Computed values

Formula & Space group & Functional & Mean separation ⟨d⟩ between aluminum and its 5 closest neighbors [Å] & Mean separation ⟨d⟩ between gallium and its 5 closest neighbors [Å] \\
\hline
Sc2In2AlGaN6 & Cm & DFT (PBEsol) & 2.119 & 2.116 \\